Compound  Space group  Functional  Result
Ag5Zn4  I4/mmm, #139  r2SCAN meta-GGA  bulk resistivity times mean free path along the axis where the product is largest 9.91 ×10⁻¹⁶ Ω m²
Zr3PdPt2ZnIn2  Amm2, #38  r2SCAN meta-GGA  bulk resistivity times mean free path along the axis where the product is largest 202 ×10⁻¹⁶ Ω m²
Mg6MnCrO8  P4/mmm, #123  r²SCAN+U  bulk resistivity times mean free path along the axis where the product is largest 754 ×10⁻¹⁶ Ω m²; current spin polarization 100 %
Pd12Cu6Al  R-3, #148  r2SCAN meta-GGA  bulk resistivity times mean free path along the axis where the product is largest 21.6 ×10⁻¹⁶ Ω m²
Ba7Bi2AsO2  I4/mmm, #139  r²SCAN+rVV10  bulk resistivity times mean free path along the axis where the product is largest 126 ×10⁻¹⁶ Ω m²
Zr3NiC  Cmcm, #63  r2SCAN meta-GGA  bulk resistivity times mean free path along the axis where the product is largest 28.6 ×10⁻¹⁶ Ω m²
HfTi2Co4As4  Pm, #6  r2SCAN meta-GGA  bulk resistivity times mean free path along the axis where the product is largest 103 ×10⁻¹⁶ Ω m²
Mo4GaSiC2  P-6m2, #187  r2SCAN meta-GGA  bulk resistivity times mean free path along the axis where the product is largest 24.2 ×10⁻¹⁶ Ω m²
La5Pd2Sn  I4/mcm, #140  r2SCAN meta-GGA  bulk resistivity times mean free path along the axis where the product is largest 41.9 ×10⁻¹⁶ Ω m²; current spin polarization -2 %
Ru6ZnSi5  Immm, #71  r2SCAN meta-GGA  bulk resistivity times mean free path along the axis where the product is largest 15.3 ×10⁻¹⁶ Ω m²
Zr2In3  P4/m, #83  r2SCAN meta-GGA  bulk resistivity times mean free path along the axis where the product is largest 25.4 ×10⁻¹⁶ Ω m²
Ni5Ga2Sn  I4/mmm, #139  r2SCAN meta-GGA  bulk resistivity times mean free path along the axis where the product is largest 13.1 ×10⁻¹⁶ Ω m²
YTi2Ni9  P4/mmm, #123  r2SCAN meta-GGA  bulk resistivity times mean free path along the axis where the product is largest 25.0 ×10⁻¹⁶ Ω m²
Ag2Au5Zn2In  P4/mbm  r2SCAN meta-GGA  bulk resistivity times mean free path along the axis where the product is largest 14.5 ×10⁻¹⁶ Ω m²
ZrZnGe  I4/mmm, #139  r2SCAN meta-GGA  bulk resistivity times mean free path along the axis where the product is largest 27.6 ×10⁻¹⁶ Ω m²
CrPd5S  P4/mmm, #123  r2SCAN meta-GGA  bulk resistivity times mean free path along the axis where the product is largest 15.8 ×10⁻¹⁶ Ω m²
Ag3ZnGa3  P6_3/m, #176  r2SCAN meta-GGA  bulk resistivity times mean free path along the axis where the product is largest 17.3 ×10⁻¹⁶ Ω m²
Zr2Fe3Ni  P6_3/mmc, #194  r2SCAN meta-GGA  bulk resistivity times mean free path along the axis where the product is largest 47.1 ×10⁻¹⁶ Ω m²
Sc2Zr3Ru2  C2/m, #12  r2SCAN meta-GGA  bulk resistivity times mean free path along the axis where the product is largest 30.9 ×10⁻¹⁶ Ω m²
Y3Mg3Au2Zn  P-62m, #189  r2SCAN meta-GGA  bulk resistivity times mean free path along the axis where the product is largest 28.6 ×10⁻¹⁶ Ω m²
YGa5  Cmmm, #65  r2SCAN meta-GGA  bulk resistivity times mean free path along the axis where the product is largest 15.5 ×10⁻¹⁶ Ω m²
BaIn2SnBi2  Pmc21  r²SCAN+rVV10  bulk resistivity times mean free path along the axis where the product is largest 54.2 ×10⁻¹⁶ Ω m²
ZnGa4Al15  P4/mmm  r2SCAN meta-GGA  bulk resistivity times mean free path along the axis where the product is largest 7.08 ×10⁻¹⁶ Ω m²
Pd6AuSb  P-6m2, #187  r2SCAN meta-GGA  bulk resistivity times mean free path along the axis where the product is largest 24.0 ×10⁻¹⁶ Ω m²